Calculated properties

CuZn2Ga in P4/mmm by GGA-PBEsol (remark: doubtful) -> mean carrier speed at the Fermi energy 9.421 10⁵ m/s
TaAl3 in P4/mmm by HSE06 hybrid DFT -> mean carrier speed at the Fermi energy 7.616 10⁵ m/s
MgNb2Sc in P4/mmm, No. 123 by LAK -> mean carrier speed at the Fermi energy 3.037 10⁵ m/s
nickel trialuminide in Pmmm, No. 47 by MS2 (remark: doubtful) -> mean carrier speed at the Fermi energy 7.108 10⁵ m/s
AuPAs in P3m1, No. 156 by r2SCAN meta-GGA (remark: doubtful) -> mean carrier speed at the Fermi energy 10.55 10⁵ m/s
ZnSbAs2 in Cm by SG4 (remark: doubtful) -> mean carrier speed at the Fermi energy 7.440 10⁵ m/s
CdPdSr in P-6m2, No. 187 by BLYP (remark: doubtful) -> mean carrier speed at the Fermi energy 6.262 10⁵ m/s
CdCu3 in Pm-3m, No. 221 by MS-B86bl (remark: doubtful) -> mean carrier speed at the Fermi energy 11.15 10⁵ m/s
HgYAuGa in F-43m by M11-L (remark: doubtful) -> mean carrier speed at the Fermi energy 6.397 10⁵ m/s
InZnMg2 in Cmmm, No. 65 by HSE06 hybrid DFT -> mean carrier speed at the Fermi energy 13.07 10⁵ m/s
Rh2WMg in P4/mmm, No. 123, (100)-plane biaxial strain: +4.5% by HSE06 hybrid DFT (remark: doubtful) -> mean carrier speed at the Fermi energy 5.979 10⁵ m/s, ΔE vs. the undeformed cell 65.03 meV/atom
hexagonal close-packed iridium by HSEsol (remark: doubtful) -> mean carrier speed at the Fermi energy 6.926 10⁵ m/s